Within rev-vdW-DF2, SbNbSe4 (C2/m) is found to have a theoretical band gap of 0.00 eV.
GaAl4P2As3(100) surface (Imm2) (d_slab = 5.9 Å) was studied in HSE06, where its theoretical band gap equals 0.99 eV.